Relaxed structures from a DFT study of NH2 adsorbed on Ru(10-15) precovered with 1.2 dmpd per nm²

They can include metastable forms and reference structures, such as a clean host or a free molecule. Learned potentials proposed many of the starting structures, and made any amorphous part.

A slab (C14H24NRu100), relaxed in rev-vdW-DF2 with the first 50 atoms held:
139
Lattice="14.2115 0 0 -6.4626 11.9131 0 0 0 25" pbc="T T F"
Ru 7.378 0.919 6
Ru 6.086 3.301 6
Ru 4.793 5.684 6
Ru 3.501 8.067 6
Ru 2.208 10.449 6
Ru 0.273 0.148 6.134
Ru -1.02 2.53 6.134
Ru -2.312 4.913 6.134
Ru -3.605 7.296 6.134
Ru -4.897 9.678 6.134
Ru 4.793 1.058 6.803
Ru 3.501 3.441 6.803
Ru 2.208 5.824 6.803
Ru 0.916 8.206 6.803
Ru -0.377 10.589 6.803
Ru 11.899 0.287 6.937
Ru 10.607 2.67 6.937
Ru 9.314 5.053 6.937
Ru 8.022 7.435 6.937
Ru 6.729 9.818 6.937
Ru 2.208 1.198 7.607
Ru 0.916 3.581 7.607
Ru -0.377 5.963 7.607
Ru -1.669 8.346 7.607
Ru -2.962 10.729 7.607
Ru 9.314 0.427 7.741
Ru 8.022 2.81 7.741
Ru 6.729 5.192 7.741
Ru 5.437 7.575 7.741
Ru 4.144 9.957 7.741
Ru -0.377 1.338 8.411
Ru -1.669 3.72 8.411
Ru -2.962 6.103 8.411
Ru -4.254 8.485 8.411
Ru -5.547 10.868 8.411
Ru 6.729 0.567 8.544
Ru 5.437 2.949 8.544
Ru 4.144 5.332 8.544
Ru 2.852 7.714 8.544
Ru 1.559 10.097 8.544
Ru 11.25 1.477 9.214
Ru 9.957 3.86 9.214
Ru 8.665 6.242 9.214
Ru 7.372 8.625 9.214
Ru 6.08 11.008 9.214
Ru 4.144 0.706 9.348
Ru 2.852 3.089 9.348
Ru 1.559 5.471 9.348
Ru 0.267 7.854 9.348
Ru -1.026 10.237 9.348
Ru 8.671 1.626 10.024
Ru 7.38 4 10.013
Ru 6.086 6.383 10.012
Ru 4.792 8.764 10.02
Ru 3.504 11.154 10.02
Ru 1.569 0.851 10.12
Ru 0.283 3.226 10.111
Ru -1.022 5.617 10.117
Ru -2.316 7.99 10.127
Ru -3.607 10.369 10.121
Ru 6.076 1.758 10.797
Ru 4.79 4.141 10.792
Ru 3.491 6.519 10.796
Ru 2.201 8.911 10.77
Ru 0.912 11.282 10.773
Ru 13.173 0.98 10.934
Ru 11.891 3.361 10.947
Ru 9.301 8.131 10.941
Ru 7.999 10.52 10.935
Ru 10.585 5.754 10.964
Ru 0.888 6.643 11.615
Ru -0.403 9.033 11.634
Ru -1.709 11.413 11.622
Ru 10.583 1.109 11.73
Ru 3.479 1.884 11.656
Ru 9.294 3.506 11.726
Ru 2.191 4.272 11.656
Ru 7.997 5.881 11.714
Ru 6.693 8.253 11.71
Ru 5.41 10.646 11.72
Ru 0.861 2.017 12.345
Ru -0.379 4.41 12.31
Ru -1.687 6.755 12.342
Ru -2.98 9.186 12.329
Ru -4.278 11.562 12.324
Ru 7.977 1.251 12.465
Ru 6.674 3.613 12.477
Ru 5.372 6.01 12.479
Ru 4.105 8.387 12.466
Ru 2.831 10.789 12.454
Ru 12.595 2.234 13.131
Ru 11.358 4.531 13.135
Ru 8.676 9.359 13.139
Ru 7.429 11.748 13.123
Ru 4.193 3.813 13.228
Ru 10.02 6.96 13.173
Ru 5.464 1.439 13.262
Ru 2.895 6.179 13.262
Ru 1.583 8.555 13.291
Ru 0.284 10.958 13.296
N 11.527 3.115 14.705
C 7.659 10.312 14.944
H 10.665 2.63 14.969
H 7.503 7.779 15.019
H 7.762 5.494 15.15
C 8.564 8.053 15.082
H 6.662 9.877 15.084
C -3.369 6.929 15.232
C 1.8 7.441 15.162
C -0.521 11.77 15.164
C 9.416 6.896 15.275
C 8.809 9.467 15.261
C 0.872 9.73 15.311
H 3.794 10.175 15.296
H 7.742 11.355 15.329
H 2.866 11.902 15.315
H 0.81 7.018 15.366
H -2.803 7.849 15.37
C 2.038 8.861 15.374
H -0.088 9.215 15.442
H -1.419 11.185 15.386
C 0.794 11.182 15.375
H 5.843 0.921 15.475
H 12.05 3.367 15.547
H 9.334 4.741 15.504
H 2.624 6.767 15.482
H -3.246 9.707 15.497
H 8.103 1.225 15.618
H -2.839 6.033 15.566
H 4.132 8.476 15.636
C 8.71 5.625 15.694
C 8.377 0.178 15.825
C 3.416 9.291 15.823
H -4.202 11.165 15.791
C -4.191 10.073 15.922
H 8.482 5.668 16.775
H 8.54 0.074 16.913
H 3.416 9.507 16.907
H -4.188 9.85 17.004

A slab (C14H24NRu100), relaxed in rev-vdW-DF2 with the first 50 atoms held:
139
Lattice="14.2115 0 0 -6.4626 11.9131 0 0 0 25" pbc="T T F"
Ru 7.378 0.919 6
Ru 6.086 3.301 6
Ru 4.793 5.684 6
Ru 3.501 8.067 6
Ru 2.208 10.449 6
Ru 0.273 0.148 6.134
Ru -1.02 2.53 6.134
Ru -2.312 4.913 6.134
Ru -3.605 7.296 6.134
Ru -4.897 9.678 6.134
Ru 4.793 1.058 6.803
Ru 3.501 3.441 6.803
Ru 2.208 5.824 6.803
Ru 0.916 8.206 6.803
Ru -0.377 10.589 6.803
Ru 11.899 0.287 6.937
Ru 10.607 2.67 6.937
Ru 9.314 5.053 6.937
Ru 8.022 7.435 6.937
Ru 6.729 9.818 6.937
Ru 2.208 1.198 7.607
Ru 0.916 3.581 7.607
Ru -0.377 5.963 7.607
Ru -1.669 8.346 7.607
Ru -2.962 10.729 7.607
Ru 9.314 0.427 7.741
Ru 8.022 2.81 7.741
Ru 6.729 5.192 7.741
Ru 5.437 7.575 7.741
Ru 4.144 9.957 7.741
Ru -0.377 1.338 8.411
Ru -1.669 3.72 8.411
Ru -2.962 6.103 8.411
Ru -4.254 8.485 8.411
Ru -5.547 10.868 8.411
Ru 6.729 0.567 8.544
Ru 5.437 2.949 8.544
Ru 4.144 5.332 8.544
Ru 2.852 7.714 8.544
Ru 1.559 10.097 8.544
Ru 11.25 1.477 9.214
Ru 9.957 3.86 9.214
Ru 8.665 6.242 9.214
Ru 7.372 8.625 9.214
Ru 6.08 11.008 9.214
Ru 4.144 0.706 9.348
Ru 2.852 3.089 9.348
Ru 1.559 5.471 9.348
Ru 0.267 7.854 9.348
Ru -1.026 10.237 9.348
Ru 8.672 1.621 10.02
Ru 7.373 4.008 10.018
Ru 6.084 6.39 10.014
Ru 4.798 8.77 10.02
Ru 3.502 11.146 10.021
Ru 1.563 0.855 10.107
Ru 0.277 3.234 10.121
Ru -1.022 5.617 10.123
Ru -2.321 7.995 10.125
Ru -3.6 10.376 10.118
Ru 6.081 1.754 10.772
Ru 4.787 4.142 10.793
Ru 3.495 6.522 10.795
Ru 2.197 8.905 10.797
Ru 0.91 11.294 10.77
Ru 13.175 0.973 10.938
Ru 11.892 3.351 10.936
Ru 10.594 5.746 10.94
Ru 9.301 8.12 10.967
Ru 8.008 10.518 10.95
Ru 3.466 1.892 11.619
Ru -0.414 9.023 11.617
Ru -1.686 11.424 11.627
Ru 10.581 1.114 11.721
Ru 9.273 3.491 11.709
Ru 2.188 4.266 11.654
Ru 7.994 5.877 11.719
Ru 0.888 6.658 11.658
Ru 6.718 8.264 11.724
Ru 5.411 10.651 11.73
Ru 0.867 2.011 12.342
Ru -0.394 4.412 12.325
Ru -1.682 6.787 12.329
Ru -3.012 9.201 12.341
Ru -4.262 11.577 12.306
Ru 7.999 1.256 12.457
Ru 6.686 3.632 12.465
Ru 5.38 5.999 12.479
Ru 4.075 8.387 12.481
Ru 2.815 10.773 12.465
Ru 12.611 2.208 13.123
Ru 11.288 4.553 13.14
Ru 8.703 9.435 13.137
Ru 7.454 11.727 13.133
Ru 2.897 6.198 13.231
Ru 10.012 6.99 13.173
Ru 5.451 1.43 13.296
Ru 4.173 3.824 13.257
Ru 1.599 8.557 13.263
Ru 0.288 10.935 13.29
N 7.559 10.32 14.684
H 6.669 9.861 14.9
C 11.561 3.199 14.95
H 10.656 2.602 15.114
H 9.358 4.451 15.053
C 10.167 5.191 15.095
C 4.591 2.188 15.159
H 7.58 5.949 15.166
C -3.734 7.71 15.219
C 0.502 9.799 15.155
C 6.005 0.162 15.306
H 8.921 0.64 15.31
H 3.692 1.586 15.328
H 12.486 2.699 15.323
C 11.489 4.626 15.259
C 9.667 6.539 15.283
H -2.652 7.675 15.341
C 5.905 1.611 15.393
H 7.965 2.36 15.381
H -0.486 9.368 15.354
C 0.719 11.221 15.379
H -1.413 11.546 15.404
H 4.468 3.242 15.489
H -1.311 6.288 15.457
H 1.331 9.135 15.482
H 7.834 7.661 15.569
H -4.184 8.649 15.552
H 8.021 10.602 15.553
H 6.719 3.572 15.701
C 8.224 6.646 15.726
H 2.817 10.864 15.663
H -0.643 4.69 15.786
C 2.087 11.669 15.841
C 7.004 2.525 15.884
C -1.543 5.311 15.902
H 8.145 6.402 16.801
H 2.074 11.892 16.923
H 7.156 2.397 16.971
H -1.727 5.461 16.981

A slab (C14H24NRu100), relaxed in rev-vdW-DF2 with the first 50 atoms held:
139
Lattice="14.2115 0 0 -6.4626 11.9131 0 0 0 25" pbc="T T F"
Ru 7.378 0.919 6
Ru 6.086 3.301 6
Ru 4.793 5.684 6
Ru 3.501 8.067 6
Ru 2.208 10.449 6
Ru 0.273 0.148 6.134
Ru -1.02 2.53 6.134
Ru -2.312 4.913 6.134
Ru -3.605 7.296 6.134
Ru -4.897 9.678 6.134
Ru 4.793 1.058 6.803
Ru 3.501 3.441 6.803
Ru 2.208 5.824 6.803
Ru 0.916 8.206 6.803
Ru -0.377 10.589 6.803
Ru 11.899 0.287 6.937
Ru 10.607 2.67 6.937
Ru 9.314 5.053 6.937
Ru 8.022 7.435 6.937
Ru 6.729 9.818 6.937
Ru 2.208 1.198 7.607
Ru 0.916 3.581 7.607
Ru -0.377 5.963 7.607
Ru -1.669 8.346 7.607
Ru -2.962 10.729 7.607
Ru 9.314 0.427 7.741
Ru 8.022 2.81 7.741
Ru 6.729 5.192 7.741
Ru 5.437 7.575 7.741
Ru 4.144 9.957 7.741
Ru -0.377 1.338 8.411
Ru -1.669 3.72 8.411
Ru -2.962 6.103 8.411
Ru -4.254 8.485 8.411
Ru -5.547 10.868 8.411
Ru 6.729 0.567 8.544
Ru 5.437 2.949 8.544
Ru 4.144 5.332 8.544
Ru 2.852 7.714 8.544
Ru 1.559 10.097 8.544
Ru 11.25 1.477 9.214
Ru 9.957 3.86 9.214
Ru 8.665 6.242 9.214
Ru 7.372 8.625 9.214
Ru 6.08 11.008 9.214
Ru 4.144 0.706 9.348
Ru 2.852 3.089 9.348
Ru 1.559 5.471 9.348
Ru 0.267 7.854 9.348
Ru -1.026 10.237 9.348
Ru 8.67 1.625 10.024
Ru 7.379 4.003 10.016
Ru 6.085 6.385 10.014
Ru 4.795 8.764 10.02
Ru 3.504 11.152 10.019
Ru 1.567 0.851 10.119
Ru 0.28 3.227 10.115
Ru -1.025 5.617 10.116
Ru -2.316 7.991 10.126
Ru -3.607 10.372 10.119
Ru 6.075 1.759 10.798
Ru 4.79 4.141 10.793
Ru 3.491 6.52 10.797
Ru 2.201 8.91 10.771
Ru 0.912 11.282 10.773
Ru 13.175 0.984 10.931
Ru 10.588 5.74 10.949
Ru 9.301 8.123 10.947
Ru 8.005 10.515 10.935
Ru 11.887 3.366 10.952
Ru 0.878 6.644 11.622
Ru -0.401 9.031 11.635
Ru -1.706 11.417 11.618
Ru 10.584 1.109 11.726
Ru 3.479 1.886 11.657
Ru 9.291 3.501 11.72
Ru 2.186 4.272 11.656
Ru 8.001 5.879 11.713
Ru 6.697 8.251 11.719
Ru 5.407 10.645 11.722
Ru 0.855 2.015 12.346
Ru -0.388 4.415 12.319
Ru -1.705 6.769 12.339
Ru -2.963 9.187 12.329
Ru -4.275 11.57 12.319
Ru 7.978 1.254 12.464
Ru 6.672 3.613 12.48
Ru 5.371 6.009 12.481
Ru 4.107 8.387 12.464
Ru 2.832 10.788 12.452
Ru 12.602 2.24 13.121
Ru 8.699 9.393 13.14
Ru 7.402 11.733 13.113
Ru 4.19 3.813 13.228
Ru 11.322 4.529 13.16
Ru 10.024 6.96 13.178
Ru 5.466 1.441 13.264
Ru 2.891 6.178 13.259
Ru 1.588 8.557 13.294
Ru 0.287 10.96 13.297
N 11.552 3.06 14.704
C 7.623 10.229 14.917
H 10.685 2.586 14.975
H 8.78 5.549 15.118
C 9.814 5.909 15.13
H 6.713 9.638 15.067
C 1.801 7.455 15.17
H 7.989 7.7 15.156
C 8.965 8.2 15.163
H 7.496 11.296 15.245
C -0.469 11.811 15.17
C 10.087 7.299 15.339
C 8.909 9.641 15.26
C 0.902 9.756 15.314
H 3.832 10.165 15.29
H 2.924 11.9 15.256
H 0.805 7.046 15.377
H -2.309 8.515 15.364
C 2.057 8.873 15.373
H -3.232 10.301 15.389
H -1.365 11.241 15.432
C 0.843 11.209 15.361
H 5.917 0.967 15.468
H 12.083 3.311 15.542
H 10.533 5.193 15.534
H 2.617 6.771 15.487
H -0.061 9.254 15.465
H 8.181 1.244 15.558
H 4.148 8.462 15.635
H -4.436 11.578 15.594
C 8.445 0.197 15.778
C 3.442 9.287 15.819
C -4.215 10.524 15.819
H -2.101 6.84 15.887
C -2.788 7.699 15.922
H 8.625 0.109 16.866
H 3.446 9.506 16.903
H -4.148 10.408 16.916
H -2.898 8.016 16.974

A slab (C14H24NRu100), relaxed in rev-vdW-DF2 with the first 50 atoms held:
139
Lattice="14.2115 0 0 -6.4626 11.9131 0 0 0 25" pbc="T T F"
Ru 7.378 0.919 6
Ru 6.086 3.301 6
Ru 4.793 5.684 6
Ru 3.501 8.067 6
Ru 2.208 10.449 6
Ru 0.273 0.148 6.134
Ru -1.02 2.53 6.134
Ru -2.312 4.913 6.134
Ru -3.605 7.296 6.134
Ru -4.897 9.678 6.134
Ru 4.793 1.058 6.803
Ru 3.501 3.441 6.803
Ru 2.208 5.824 6.803
Ru 0.916 8.206 6.803
Ru -0.377 10.589 6.803
Ru 11.899 0.287 6.937
Ru 10.607 2.67 6.937
Ru 9.314 5.053 6.937
Ru 8.022 7.435 6.937
Ru 6.729 9.818 6.937
Ru 2.208 1.198 7.607
Ru 0.916 3.581 7.607
Ru -0.377 5.963 7.607
Ru -1.669 8.346 7.607
Ru -2.962 10.729 7.607
Ru 9.314 0.427 7.741
Ru 8.022 2.81 7.741
Ru 6.729 5.192 7.741
Ru 5.437 7.575 7.741
Ru 4.144 9.957 7.741
Ru -0.377 1.338 8.411
Ru -1.669 3.72 8.411
Ru -2.962 6.103 8.411
Ru -4.254 8.485 8.411
Ru -5.547 10.868 8.411
Ru 6.729 0.567 8.544
Ru 5.437 2.949 8.544
Ru 4.144 5.332 8.544
Ru 2.852 7.714 8.544
Ru 1.559 10.097 8.544
Ru 11.25 1.477 9.214
Ru 9.957 3.86 9.214
Ru 8.665 6.242 9.214
Ru 7.372 8.625 9.214
Ru 6.08 11.008 9.214
Ru 4.144 0.706 9.348
Ru 2.852 3.089 9.348
Ru 1.559 5.471 9.348
Ru 0.267 7.854 9.348
Ru -1.026 10.237 9.348
Ru 8.673 1.622 10.017
Ru 7.378 4 10.024
Ru 6.085 6.386 10.019
Ru 4.793 8.772 10.02
Ru 3.505 11.156 10.015
Ru 1.562 0.848 10.117
Ru 0.273 3.232 10.123
Ru -1.023 5.61 10.116
Ru -2.319 7.994 10.113
Ru -3.603 10.377 10.118
Ru 6.067 1.762 10.799
Ru 4.785 4.148 10.771
Ru 3.497 6.519 10.776
Ru 2.204 8.908 10.785
Ru 0.911 11.286 10.79
Ru 10.594 5.744 10.936
Ru 9.298 8.129 10.931
Ru 8.006 10.515 10.94
Ru 13.176 0.981 10.951
Ru 11.879 3.359 10.953
Ru 3.467 1.882 11.625
Ru 2.198 4.263 11.638
Ru 0.877 6.649 11.62
Ru -0.402 9.031 11.638
Ru -1.694 11.424 11.622
Ru 10.58 1.111 11.748
Ru 9.273 3.492 11.74
Ru 7.98 5.877 11.717
Ru 6.695 8.254 11.718
Ru 5.405 10.644 11.735
Ru 0.866 2.014 12.342
Ru -0.425 4.4 12.34
Ru -1.687 6.784 12.318
Ru -2.957 9.192 12.315
Ru -4.271 11.562 12.316
Ru 7.994 1.264 12.456
Ru 6.669 3.607 12.484
Ru 5.409 6.032 12.461
Ru 4.115 8.397 12.459
Ru 2.796 10.774 12.474
Ru 12.593 2.203 13.096
Ru 11.288 4.592 13.113
Ru 10.032 6.961 13.137
Ru 8.725 9.381 13.142
Ru 7.421 11.728 13.116
Ru 5.451 1.461 13.312
Ru 4.184 3.788 13.32
Ru 2.843 6.213 13.293
Ru 1.565 8.624 13.254
Ru 0.341 10.877 13.278
N 6.094 0.13 14.815
C 10.05 5.761 14.979
C 7.767 10.081 14.998
H 9.042 5.352 15.11
C 1.979 7.233 15.087
H 8.181 7.535 15.195
C 9.151 8.047 15.157
H 6.865 9.48 15.155
H 2.985 2.514 15.336
C 4.032 2.834 15.292
H 10.844 5.053 15.313
C 3.264 5.165 15.318
H 1.063 6.681 15.33
H 5.374 7.186 15.34
C 10.303 7.164 15.262
H -2.118 8.43 15.304
C -5.14 9.495 15.26
H -3.072 10.193 15.287
H 7.642 11.137 15.33
H -1.135 11.619 15.349
C 4.367 4.224 15.45
H 2.274 4.699 15.401
C 3.265 6.605 15.367
H 1.917 8.31 15.389
H 6.803 0.481 15.465
H 6.219 5.395 15.464
H 4.226 8.522 15.493
H -4.292 11.436 15.61
H 4.738 2.105 15.699
H -1.852 6.729 15.69
C 4.42 7.479 15.793
C -2.559 7.563 15.814
C -4.033 10.38 15.786
H 6.393 3.706 15.94
C 5.727 4.579 16.008
H 4.536 7.454 16.892
H -2.636 7.795 16.891
H -3.898 10.229 16.872
H 5.644 4.872 17.07
